formula, case, theory, calculated gap of the thin slab with its surface states (before the step) [eV], "highest occupied level of the slab (before the step, relative to vacuum) [eV]", "lowest unoccupied level of the slab (before the step, relative to vacuum) [eV]", calculated gap of the thin slab with its surface states (at the transition state) [eV], "calculated gap of the thin slab with its surface states (after the step, with any gaseous product gone) [eV]", "highest occupied level of the slab (after the step, with any gaseous product gone, relative to vacuum) [eV]"
α-cristobalite SiO2(101) at a hydroxyl coverage of 4.9 nm⁻² (one OH per silanol Si), "reaction O-BCl(OH)* + H2O → O-B(OH)2* + HCl (co-reactant's ligand exchange; following O-H* + BCl3 → O-BCl2* + HCl and then O-BCl2* + H2O → O-BCl(OH)* + HCl; the grafted B is bonded to one O of the surface), 1.63 nm² cell", HSE06-D3(BJ)//r2SCAN+rVV10, 7.50, -8.99, -1.48, 6.07, 7.75, -9.02